Calculated properties

At the DFT (PBEsol) level, TcIrSi3 [Pbcn] shows a G of 126 GPa and a modulus of elasticity in tension of 319 GPa.

According to r2SCAN meta-GGA, a (131)-oriented surface of TiV2C3 [C2/m] has an electron work function of 4.03 eV.

According to r2SCAN meta-GGA, MgAuGa [Pnma] has a net magnetization of 0.00 μ_B/atom.

According to r2SCAN meta-GGA, barium metasilicate [P6_3/mmc] has a G of 44 GPa and a modulus of elasticity in tension of 116 GPa.